Simulation summary

[vdW-DF3-opt2] triclinic InGa5Al2Sb8 in P1, neutral Al vacancy (VAl) (site 1 of 2), 32-atom cell, μi = μi(pure element) (remark: doubtful: it includes the strain energy of another functional's geometry): formation energy = 1.56 eV
[r2SCAN] orthorhombic NbV2W3Mo6 in Cmmm: volume = 15.5 Å³ per atom
[r2SCAN] trigonal CaCuSn in P31m, neutral Ca self-interstitial (Ca_i), 27-atom cell, μi = μi(pure element) (remark: doubtful: the cell, or its vacuum, may be too small for this result): formation energy = 2.19 eV
[r2SCAN+SOC] Ba4IrCuZn2 in P-6m2, neutral Cu vacancy, 32-atom cell, from the pure elements (remark: doubtful: it includes the strain energy of another functional's geometry): formation energy = 0.51 eV
[r2SCAN] tetragonal Ag4TiSe4 in I-42m, Ti-site In (InTi), 1 out of 4: lattice constant a = 6.209 Å, lattice constant c = 11.84 Å, mean distance from the doped site to its 4 nearest neighbours = 2.621 Å, change in volume per atom = 1.816 %
[MACE-MPA-0+D3(BJ) (machine-learned potential)] monoclinic InAlPSb in Cm, neutral P vacancy (VP) (site 2 of 4), 32-atom cell, μi = μi(pure element): formation energy = 2.91 eV
[PBEsol] MgZnO2 in Pmma, (100) surface, 19.1 Å film: ionization potential = 5.18 eV
[HSE06] monoclinic Pt5Ag6 in Cm, neutral Pt vacancy (VPt) (next to 7 Ag and 5 Pt), 33-atom simulation cell, Ag-rich chemical potentials (remark: doubtful: it includes the strain energy of another functional's geometry): formation energy = 1.47 eV